Crystal & Space group & System & Theory & Distance of the bromine atom from its nominal lattice position [angstrom] \\
\hline
3C-SiC & F-43m & Br on C's site, charge +3 & r2SCAN & 0.00 \\
2H-AlN & - & Br-for-N substitution, net charge +2 e & r2SCAN & 0.14 \\